Simulation summary

Task: estimate the derived from diffusion Monte Carlo on cohesion (with LDA's fixed nodes) and from the RPA on formation and cohesion (on r²SCAN's orbitals) result for monoclinic SiB12C2 (#8).
Answer: RPA underestimate of E_coh 0.42 eV per atom

Task: estimate the derived from diffusion Monte Carlo on cohesion (with LDA's fixed nodes) and from the RPA on formation and cohesion (on r²SCAN's orbitals) result for SrBC2 (C2/m).
Answer: RPA underestimate of E_coh 0.36 eV per atom

Task: estimate the derived from diffusion Monte Carlo on cohesion (with LDA's fixed nodes) and from the RPA on formation and cohesion (on r²SCAN's orbitals) result for Mg5Te4S (I-4m2).
Answer: RPA underestimate of E_coh 0.21 eV per atom

Task: estimate the derived from diffusion Monte Carlo on cohesion (with LDA's fixed nodes) and from the RPA on formation and cohesion (on r²SCAN's orbitals) result for rhombohedral SiB2CS2 (#166).
Answer: RPA underestimate of E_coh 0.31 eV per atom